DFT results

amorphous SiBCN containing 8 atomic percent hydrogen (modeled as Si28B24N54C8H10), reaction Si-C + CH3OH → Si-OCH3 + H-C of one molecule with one Si-C bond, molecule-free starting structure, one bond selected as typical: 1.9 Å long, 3 N and 1 C on the Si to be attacked, 2 B and 2 Si on the outgoing C, whose other bonds lie at 99°, 107° and 119° to it / r2SCAN+rVV10 (remark: the glass is a bond-switching model) / q_Bader(attacked Si) 3.00 e / Bader charge q(C) of the leaving atom -2.74 e
p(2×2) asymmetric-dimer model of clean Si(100), one impact of a neutral 25 eV Ar atom, incident at 30° from the normal, on a line that passes 0.69 Å from Si at the top and 1.27 Å from Si 1.4 Å below the top, slab at 0 K, at the moment of the greatest force on the projectile / r2SCAN (remark: not checked against measurements; one trajectory, not a mean) / potential energy relative to the slab at rest and the projectile at infinity 9.41 eV
gas-phase dissociative ionization e⁻ + Zr(NMe2)3(O2CH) → Zr(NMe2)2(O2CH)⁺ + NMe2 + 2 e⁻ / ωB97M-V//ωB97X-D3(BJ) (remark: not checked against measurements) / thermodynamic threshold energy at 0 K 8.97 eV
fluorine ingress at the (110) face of tungsten, F coverage 10.5 nm⁻² (6 per cell), least strongly bound atom, lowest-energy subsurface site at depth ≤ 2.15 Å → lowest-energy site at depth 2.15–4.3 Å, others stay on the surface / rev-vdW-DF2 (remark: not checked against measurements; the saddle leads to a state with another adatom moved; not the effective barrier, as the route passes a lower minimum that would trap the atom) / transition-state energy relative to the initial state, excluding zero-point energy 1.78 eV
fluorinated anatase TiO2(001) carrying 4.7 atop F per square nanometre, after uptake of 0.8 HF per square nanometre, in-plane supercell area: 1.28 nm2 / r2SCAN+rVV10 (remark: a rebuilt layer, which a real surface needn't reach) / valence band maximum of the slab's upper half relative to vacuum -8.68 eV / E_LUMO − E_vac for the upper half of the slab -5.85 eV
a 2-atom Al cluster on β-Si3N4(10-10) with 4.5 NH2 and 4.5 NH per nm², lowest form found, unreacted with the surface / r2SCAN+rVV10 (remark: this method missed its lab check; may include a change of the surface itself) / binding energy per atom relative to isolated adatoms (positive = bound) 0.54 eV / detachment energy of one atom to an isolated adatom 1.07 eV
amorphous Ga-Zn oxide (Ga:Zn = 5:1), O atom (bonded to 2 Ga and 1 Zn; 3.22 Å from the defect) at an O vacancy (charge 0; the missing O was bonded to 3 Ga; nearest metals Ga at 1.5 Å, Ga at 1.5 Å, Ga at 2.0 Å, Ga at 3.2 Å and Zn at 3.3 Å) / LAK on r2SCAN geometries (remark: such values missed their lab check; a learned potential made the glass) / ¹⁷O quadrupolar coupling constant C_Q -4.63 MHz
Ga2O3 with an amorphous structure, O atom (neighbours Ga at 1.85 Å (which has 5 O), Ga at 1.90 Å (5 O), Ga at 1.94 Å (4 O); 2.62 Å from the defect) at interstitial H (charge -1; as H on metal; nearest metals Ga at 1.7 Å, Ga at 1.8 Å, Ga at 2.6 Å, Ga at 2.9 Å and Ga at 3.2 Å) / HSE06 on r2SCAN geometries (remark: such values missed their lab check; a learned potential made the glass; usually not the lowest form at this charge) / ¹⁷O quadrupolar coupling constant C_Q 5.09 MHz / electric field gradient asymmetry parameter 0.67
Int2 of Si-Si bond breaking in SiF3-SiH2SiH3 by HF2⁻ in aqueous solution (cluster model of silicon), 3 further explicit waters, etchant at 1 mol/L, associative path; at this point: adduct / ωB97M-V/SMD//B3LYP-D4 / Si(central)–Si(leaving) Wiberg index 0.79 / IAO charge on the central Si atom 1.72 e / IAO partial charge of the leaving silicon atom 0.04 e
amorphous indium gallium oxide with an atomic In:Ga ratio of 2:1, Ga atom (bonded to 5 O; 3.88 Å from the defect) at an O vacancy holding one H (charge +1; as H on metal; the missing O was bonded to 4 In; nearest metals In at 2.0 Å, In at 2.3 Å, In at 2.4 Å, In at 2.5 Å and In at 3.3 Å) / LAK on r2SCAN geometries (remark: such values missed their lab check; a learned potential made the glass; includes a lasting rearrangement of the glass) / C_Q (e²qQ/h) of ⁷¹Ga -9.5 MHz
Nb substituting for one Al atom at a depth of 4.7 Å in Al-terminated θ-CuAl2(001) / r2SCAN+rVV10 on rescaled rev-vdW-DF2 geometries (remark: the same calculation in rev-vdW-DF2 missed its lab check on pure metals) / energy to replace one aluminum atom with niobium using the elemental solids as reservoirs 0.11 eV
amorphous indium zinc oxide with an atomic In:Zn ratio of 5:1, In atom (with a share of the trapped electrons; neighbours O at 2.07, 2.15, 2.26, 2.33 and 2.37 Å; nearest metal In at 2.89 Å; 4.11 Å from the defect) at interstitial H (charge -1; as a hydroxyl; nearest metals In at 2.5 Å, In at 2.5 Å, In at 2.6 Å, In at 2.9 Å and In at 2.9 Å) / r2SCAN ΔSCF (remark: not checked against measurements; a learned potential made the glass; the structure isn't a minimum in HSE06; it may ionize in a larger cell; metals trap two of the electrons, and in HSE06 such forms are almost never as stable as charge +1; includes a lasting rearrangement of the glass; without the cell's charged background, about 0.2 eV higher per unit of positive charge) / core-electron binding energy shift ΔCEBE of In 3d from the In mean in the defect-free film -0.43 eV
[Ta(HPO4)(H2PO4)(OH)3]− in water, distorted octahedral, singlet, ligand bound by 3 phosphoryl O, protonated at phosphoryl O ×3; ligand, in any protonation state: phosphate / ωB97M-V/SMD//B3LYP-D4 with no outer waters / lowest Wiberg bond order from tantalum to the ligand's P-bound O 0.47 / highest Ta–phosphoryl O Wiberg bond index to the ligand 0.50 / lowest Ta–OH Wiberg bond index 0.92 / maximum Ta–OH Wiberg bond index 1.08
non-crystalline In–Ga–Zn oxide with [In]:[Ga]:[Zn] = 1:4:1, O atom (bonded to 1 In, 1 Ga and 1 Zn at 1.80 to 2.39 Å), defect-free, melt-quenched sample 8 / r2SCAN (remark: such values missed their lab check; a learned potential made the glass; the sign means little, as η is near 1) / ¹⁷O quadrupolar coupling constant C_Q 5.19 MHz / electric field gradient asymmetry parameter 0.94
(110) face of bare copper, ordered monolayer of the carboxylic acid C11H5F17O2 (R-COOH → RCOO* + ½ H2, R = 1H,1H,2H,2H-perfluorodecyl), 3.19 molecules/nm², 2 per cell / optB88-vdW on rev-vdW-DF2 geometries (remark: not checked against measurements; noisy by about 0.05 eV) / φ (uncoated substrate) 4.78 eV
AlN, Be-Sc pair (Be_Al–Sc_Al), charge +1, spin 1, about C1 symmetry, nucleus: Sc with 4 N at 2.02 to 2.14 Å, part of the defect, 3.77 Å from the atom with the most spin / PBEsol on HSE06 geometries (remark: transition-metal guests' couplings missed their lab check; not a gapped ground state in this method) / isotropic component of the ⁴⁵Sc hyperfine interaction 8.55 MHz / b(⁴⁵Sc) (where A_∥ = a + 2b) 10.1 MHz
first transition state in the aqueous cleavage of the Si-O bond of SiH(SiH3)2-OH (a cluster model of silicon) by acid hydrolysis with H3O⁺, 3 further explicit waters, etchant at 1 mol/L, associative path; at this point: Si-O forms and H transfer / ωB97M-V/SMD//B3LYP-D4 / Si–O(leaving group) Wiberg bond index 0.52 / IAO charge on the central Si atom 0.60 e / IAO partial charge of the leaving oxygen atom -0.75 e / Wiberg bond order of the Si–O bond being formed 0.18
amorphous Ga-Zn oxide (Ga:Zn = 1:1), Zn atom (neighbours O at 1.91, 1.94 and 2.03 Å; H at 1.64 Å; nearest metal Zn at 2.99 Å; 1.64 Å from the defect) at an O vacancy with one H 4.0 Å away (charge -1; as H on metal; the missing O was bonded to 2 Ga and 2 Zn; the metals nearest to the vacant site are Ga at 1.3 Å, Zn at 1.8 Å, Zn at 2.1 Å, Zn at 3.2 Å and Zn at 3.4 Å) / LAK on r2SCAN geometries (remark: such values missed their lab check; a learned potential made the glass; metals trap two of the electrons) / ⁶⁷Zn C_Q 16.7 MHz / electric field gradient asymmetry parameter 0.81
gaseous Co(CO)2(NO)(NMe3)⁻, doublet, in loosely held pieces, anion of: dicarbonyl(nitrosyl)(trimethylamine)cobalt / ωB97X-D3(BJ) / Hirshfeld partial charge on cobalt -0.10 e / Hirshfeld spin population on the Co atom -0.82
clean RuAl(110), ordered monolayer of the phosphonic acid C11H25O4P (R-PO(OH)2 → RPO3H* + ½ H2, R = 11-hydroxyundecyl), 3.19 molecules/nm², 2 per cell / rev-vdW-DF2 (remark: r2SCAN+rVV10's magnetism here may be an artefact) / tail gauche bond count 0 per cell / average number of bonds to the surface 2 per molecule / average adsorbate–substrate bond length d(O–Al) 1.89 angstrom / average adsorbate–substrate bond length d(O–Ru) 2.23 angstrom
hexagonal La2O3 [P-3m1], C on O's site, charge 0, spin 1, on the O site with 6 La at a mean 2.73 Å, about C2h symmetry, nucleus: O with 4 La at 2.36 to 2.43 Å, 4.6 Å from the atom with the most spin, mean of 4 alike / HSE06 / oxygen-17 hyperfine interaction tensor eigenvalue closest to zero -0.10 MHz / oxygen-17 hyperfine interaction tensor eigenvalue with the middle absolute value -0.32 MHz / ¹⁷O HFC principal value A_ii (greatest in magnitude) -0.93 MHz / core-polarization contribution to the ¹⁷O isotropic hyperfine coupling constant 0.18 MHz
4H-SiC, Be-P pair (Be_Si–P_Si), 4H polytype, charge 0, C1 symmetry, local vibrational mode: the 2nd highest of 3, mainly a stretch of C-Be, in a phonon gap / r2SCAN (remark: its lab check passed, but had no case like this) / ¹²C→¹³C isotope shift of the harmonic frequency for one C atom 1.84 Å from the defect's Be -10.8 cm-1
amorphous indium zinc oxide with an atomic In:Zn ratio of 2:1, O atom (bonded to 3 In and 1 Zn; 3.86 Å from the defect) at interstitial H (charge -1; as H on metal; nearest metals In at 1.8 Å, In at 1.8 Å, In at 3.2 Å, In at 3.5 Å and In at 3.6 Å) / r2SCAN (remark: such values missed their lab check; a learned potential made the glass; usually not the lowest form at this charge; includes a lasting rearrangement of the glass) / ¹⁷O quadrupolar coupling constant C_Q 1.97 MHz / electric field gradient asymmetry parameter 0.88
vacuum-separated ZrO2 (111) slab containing 6 cation planes and constructed from the non-centrosymmetric orthorhombic structure (space group Pca2_1), P ∥ c, 1 × (OH⁻ at +P, H⁺ at −P), 1 Sr_Zr + 1 V_O per 46 Å² cell, dopants in the +P surface cation layer / PBEsol on r2SCAN+rVV10 geometries (remark: not checked against measurements; includes a lasting rearrangement of the host) / E_sol (from rock-salt SrO, releasing m-ZrO2) -1.708 eV per Sr